Simulation summary

* unfunctionalized RuAl(110), ordered monolayer of the alkyne C8H6 (R-C≡CH → RCC* + ½ H2, R = phenyl), molecular coverage 3.99 nm⁻², 2 per periodic cell: r2SCAN+rVV10 on rev-vdW-DF2 geometries (remark: this kind of calculation missed its lab check; r2SCAN+rVV10's magnetism here may be an artefact; such changes were mostly too negative) Φ$_{coated}$ − Φ$_{uncoated}$ -1.24 eV
* clean wz-ZnO(10$\bar{1}$0) surface, ordered monolayer of the thiol C7H8S (R-SH → RS* + H*, R = benzyl, H* on a surface anion), molecular coverage 3.98 nm⁻², 2 per periodic cell: r2SCAN+rVV10 on rev-vdW-DF2 geometries (remark: this kind of calculation missed its lab check; such changes were mostly too negative) Φ$_{coated}$ − Φ$_{uncoated}$ (step in E$_{vac}$ at zero band bending) -0.53 eV
* bare Al(111), ordered monolayer of the thiol C7H8S (R-SH → RS* + ½ H2, R = benzyl), 4.15 molecules per nm², 2 per cell: optB88-vdW on rev-vdW-DF2 geometries (remark: this kind of calculation missed its lab check; such changes were mostly too negative; noisy by about 0.05 eV; a thicker slab binds a little more weakly) Φ$_{coated}$ − Φ$_{uncoated}$ -0.70 eV
* unfunctionalized GaN(10$\bar{1}$0), ordered monolayer of the carboxylic acid C5H10O2 (R-COOH → RCOO* + H*, R = butyl, H* on a surface anion), molecular coverage 4.06 nm⁻², 2 per periodic cell: rev-vdW-DF2 (remark: this kind of calculation missed its lab check; such changes were mostly too negative) Φ$_{coated}$ − Φ$_{uncoated}$ (step in E$_{vac}$ at zero band bending) -0.94 eV